Computed values

r²SCAN on HSE06 geometries run on C (No. 227), nitrogen-sulfur pair (NC–SC), charge 0, spin 1/2, about Cs symmetry, nucleus: C with 4 C at 1.54 to 1.56 Å, 2.47 Å from the atom with the most spin, mean of 2 alike (remark: this charge is never the stable one; in a test radical the isotropic part was over 25% off the all-electron value) finished: isotropic ¹³C hyperfine coupling a = 52.3 MHz, axial ¹³C hyperfine coupling b (A∥ = a + 2b) = 0.45 MHz